crystal; symmetry; system; theory; remark; result
orthorhombic Zn₂GaO₂N; Cmc2₁, no. 36; T = 300 K; DFT (r2SCAN); -; "frequency at which the normalised accumulated lattice thermal conductivity for 100 nm crystallites reaches 50% 98 cm-1; frequency at which the normalised accumulated lattice thermal conductivity for 100 nm crystallites reaches 90% 191 cm-1"
cubic Zn₄TeSe₃; P-43m, no. 215; -; r²SCAN and r²SCAN+rVV10; -; "clamped-ion dielectric permittivity ε(∞) 6.81; phonon contribution to the static permittivity 2.92; refractive index n 2.61; n_max − n_min 0.000; below-bandgap Fresnel reflectance 0.199; clamped-ion polarisability 30.0 Å³ per formula unit"
trigonal ScCrTeO₆; P-31c, no. 163; -; r²SCAN+U; -; enthalpy of formation -2.3 eV/atom
orthorhombic GaTeCl; Pnnm, no. 58; T = 300 K; r²SCAN+rVV10; -; "frequency at which the normalised accumulated lattice thermal conductivity for 100 nm crystallites reaches 50% 45 cm-1; frequency at which the normalised accumulated lattice thermal conductivity for 100 nm crystallites reaches 90% 101 cm-1"
BiRuO4; Pc; at 600 K; DFT (r2SCAN); -; "lattice thermal conductivity 1.6 W/mK; isotopically pure lattice thermal conductivity 1.6 W/mK; lattice thermal conductivity at a grain size of 100 nm 1.4 W/mK; thermal diffusivity due to phonons 0.51 mm²/s; CV per unit volume 3.08 MJ/(m³ K); heat-capacity-weighted relative anharmonic linewidth (% of phonon frequency) 7.0"
orthorhombic LaAgO₃; Pbcm, no. 57; electrons in the conduction band; r²SCAN + SOC; The undoped crystal's own electrons and holes change the coefficient by 10 μV/K or more up to 10¹⁸ per cm³ at 900 K, and the second set's often at heavier doping and lower temperature too. Those values hang on the gap, and on giving electrons and holes the same relaxation time. r2SCAN usually makes a gap too narrow. HSE06 gives these bands a gap of 2.71 eV; "absolute Seebeck coefficient S(T = 900 K) at doping level N = 1e+18 cm⁻³ -818 uV/K; absolute Seebeck coefficient S(T = 900 K) at doping level N = 1e+19 cm⁻³ -642 uV/K; absolute Seebeck coefficient S(T = 900 K) at doping level N = 1e+20 cm⁻³ -444 uV/K; absolute Seebeck coefficient S(T = 900 K) at doping level N = 1e+21 cm⁻³ -249 uV/K"
monoclinic Ga(SO₄)F; C2/c, no. 15; -; DFT (r2SCAN); -; "1D u_rms(Ga) at 298 K 0.072 angstrom; 1D u_rms(S) at 298 K 0.069 angstrom; 1D u_rms(O) at 298 K 0.100 angstrom; 1D u_rms(F) at 298 K 0.099 angstrom"
cubic Zn₃Sb₄O₆F₆; I-43m, no. 217; hole transport; r²SCAN + SOC; -; "absolute Seebeck coefficient S(T = 600 K) at doping level N = 1e+18 cm⁻³ 781 uV/K; absolute Seebeck coefficient S(T = 600 K) at doping level N = 1e+19 cm⁻³ 583 uV/K; absolute Seebeck coefficient S(T = 600 K) at doping level N = 1e+20 cm⁻³ 384 uV/K; absolute Seebeck coefficient S(T = 600 K) at doping level N = 1e+21 cm⁻³ 186 uV/K"
orthorhombic Sr₂SnS₄; Ama2, no. 40; -; DFT (r2SCAN); -; "CBM shift per unit temperature at 300 K excluding lattice expansion -0.73 meV/K; CBM ZPR (fixed lattice) -139 meV; conduction band edge shift at 300 K (fixed lattice) -283 meV"
orthorhombic Li₂BaSi; Pmmn, no. 59; hole transport; r²SCAN + SOC; The undoped crystal's own electrons and holes change the coefficient by 10 μV/K or more up to 10²⁰ per cm³ at 300 K, up to 10²⁰ at 600 K and up to 10²⁰ at 900 K, and the second set's often at heavier doping and lower temperature too. Those values hang on the overlap, and on giving electrons and holes the same relaxation time. r2SCAN can close a real gap. HSE06 gives these bands no gap; "absolute Seebeck coefficient S(T = 600 K) at doping level N = 1e+18 cm⁻³ 14 uV/K; absolute Seebeck coefficient S(T = 600 K) at doping level N = 1e+19 cm⁻³ 15 uV/K; absolute Seebeck coefficient S(T = 600 K) at doping level N = 1e+20 cm⁻³ 31 uV/K; absolute Seebeck coefficient S(T = 600 K) at doping level N = 1e+21 cm⁻³ 37 uV/K"
Mn(SCN)2; C2/m; -; r²SCAN+rVV10; -; "vib. free energy (50 K) 87 meV per atom; vib. free energy (100 K) 84 meV per atom; vib. free energy (200 K) 71 meV per atom; vib. free energy (298 K) 50 meV per atom; vib. free energy (600 K) -49 meV per atom; vib. free energy (1000 K) -233 meV per atom"
β-CuI; P6₃mc, no. 186; -; r²SCAN+rVV10; -; "vib. free energy (50 K) 18 meV per atom; vib. free energy (100 K) 10 meV per atom; vib. free energy (200 K) -19 meV per atom; vib. free energy (298 K) -61 meV per atom; vib. free energy (600 K) -232 meV per atom; vib. free energy (1000 K) -519 meV per atom"